First-principles data

Formula & Symmetry & Case & Functional & Remark & Result \\
\hline
m-zirconia & - & indium at the zirconium position (InZr), charge +1, spin 1, about C1 symmetry, nucleus: O with 2 Zr at 2.17 to 2.32 Å and 1 In at 2.21 Å, with the most spin & DD-PBE0 on HSE06 geometries & a lower, rearranged state exists & ¹⁷O hyperfine coupling (A_xx + A_yy + A_zz)/3 -21.3 MHz; ¹⁷O anisotropic hfi parameter (A∥ − a)/2 -60.6 MHz; ¹⁷O NQCC -13.8 MHz; Voronoi spin population of the atom 0.838 electrons \\
sinoite (disilicon dinitride oxide) & - & aluminum–boron defect pair (AlSi–BSi), charge -1, spin 1/2, about C1 symmetry, nucleus: O with 2 Si at 1.62 to 1.63 Å, 2.72 Å from the atom with the most spin & HSE06 & - & ¹⁷O hyperfine coupling (A_xx + A_yy + A_zz)/3 -1.90 MHz; ¹⁷O anisotropic hfi parameter (A∥ − a)/2 -3.56 MHz; ¹⁷O NQCC -5.52 MHz; electric field gradient asymmetry parameter 0.02; Voronoi spin population of the atom 0.018 electrons; p-orbital spin population in the atom's PAW sphere 0.016 electrons \\
HfZrO4 & Pc & La on Zr's site next to Ti on Hf's site, polar orthorhombic phase, Hf and Zr in alternate (001) planes, charge 0, spin 1/2, about C1 symmetry, nucleus: O with 1 Ti at 1.92 Å, 1 O at 2.13 Å, 1 Zr at 2.13 Å and 1 La at 2.39 Å, 2.13 Å from the atom with the most spin & HSE06 & a lower, rearranged state exists & ¹⁷O hyperfine coupling (A_xx + A_yy + A_zz)/3 -56.6 MHz; ¹⁷O anisotropic hfi parameter (A∥ − a)/2 -66.1 MHz; ¹⁷O NQCC -6.41 MHz; electric field gradient asymmetry parameter 0.81; Voronoi spin population of the atom 0.404 electrons; spin-up minus spin-down s occupation in the atom's PAW sphere 0.010 electrons \\
θ-Al2O3 & C2/m & vacancy of O next to interstitial H, charge 0, spin 1/2, on the O site with 3 Al at a mean 1.79 Å, about Cs symmetry, nucleus: O with 3 Al at 1.76 to 1.86 Å, 1.76 Å from the atom with the most spin, mean of 2 alike & r2SCAN on HSE06 geometries & this charge is never the stable one; in a test radical the isotropic part was over 25% off the all-electron value & ¹⁷O hyperfine coupling (A_xx + A_yy + A_zz)/3 -49.8 MHz; ¹⁷O anisotropic hfi parameter (A∥ − a)/2 -5.56 MHz \\